Task: estimate the r2SCAN result for ordered BaZn3.5Cd0.5 in P-4m2, No. 115 (uniaxial [110] strain of +1%).
Answer: cell volume per atom 22.8 A^3/atom